DFT results

1. Li2TeS3 (P21/c): r²SCAN avg. Bader vol. (Li) 4.0 Å3, avg. Bader vol. (Te) 21.6 Å3, avg. Bader vol. (S) 31.4 Å3
2. CaCuZnSi2 (I-4m2): r²SCAN avg. Bader vol. (Ca) 13.2 Å3, avg. Bader vol. (Cu) 15.3 Å3, avg. Bader vol. (Zn) 14.9 Å3, avg. Bader vol. (Si) 20.3 Å3